DFT results

According to PET-OMat-S (machine-learned potential), NaAlAsH (P6_3mc) (fixed NaAlPH cell) (remark: without LO-TO splitting) has a maximum zone-center phonon frequency (no LO-TO splitting) of 1642 1/cm.
At the optB88-vdW level, In4BiSb3 (P-43m) (+2.4% strain along the [001] axis, no transverse cell relaxation) (remark: without LO-TO splitting) shows a maximum zone-center phonon frequency (no LO-TO splitting) of 152 1/cm.
At the r2SCAN meta-GGA level, Zn3N2 (trizinc dinitride) (P-3m1) (remark: without LO-TO splitting) shows a maximum zone-center phonon frequency (no LO-TO splitting) of 414 1/cm.
At the MACE-MPA-0 (machine-learned potential) level, CdAc2O4 (I4/mmm) (remark: without LO-TO splitting) shows a maximum zone-center phonon frequency (no LO-TO splitting) of 650 1/cm.